Simulation summary

| Crystal | Space group | Case | Theory | Result |
|---|---|---|---|---|
| YAgS2 | #156 | Cd(Ag) defect, site fraction 1/9 | DFT (r2SCAN) | lattice constant a 4.019 Å; lattice constant c 6.697 Å; mean distance from the doped site to its 4 nearest neighbours 2.577 Å; change in volume per atom 0.255 % |
| Sr2CoPtO6 | #87 | - | DFT-PBEsol | volume 11.7 Å³ per atom |